With r2SCAN, we obtain for FeO$_6$Pb$_2$Sn in R3 (remark: doubtful: it includes the strain energy of another functional's geometry) a mixing enthalpy with respect to R$\bar{3}$ FePbO$_3$ and R$\bar{3}$ SnPbO$_3$ of 31.06 meV per atom.